First-principles data

Q: What does r²SCAN give for Au solute in Ni$_2$Al$_3$ intermetallic [P$\bar{3}$m1, #164] (element-rich limits at μ$_i$ = μ$_i$(pure element) or where a vacancy formation energy reaches zero, other compounds neglected) (remark: this method missed its lab check; this route is in doubt)?
A: The equilibrium E$_a$ for Ni-vacancy-assisted diffusion from the ground-state site, Ni-rich is 5.49 eV, the equilibrium activation energy Q for diffusion via Al vacancies in the Ni-rich limit, measured from its lowest-energy site is 2.98 eV, the equilibrium activation energy Q for diffusion via Ni vacancies in the Al-rich limit, measured from its lowest-energy site is 3.29 eV and the equilibrium E$_a$ for Al-vacancy-assisted diffusion from the ground-state site, Al-rich is 6.11 eV.